DFT results

compound & case & method & theoretical band gap (at the transition state) [eV] \\
\hline
polar orthorhombic (Pca21) ZrO2 with N on 3.12% of the anion sites and compensating vacancies on 1.56% of the O sites & (001) film at -2% biaxial strain, Zr32O61N2 cell, uniform polarization reversal with oxygen crossing the cation planes, through Pbcm & HSE06 on r2SCAN+rVV10 geometries & 4.3 \\